Within r²SCAN+rVV10, Mo2Se2Te4W (#156) is found to have an energy offset between the first and second valence bands of 0.12 eV.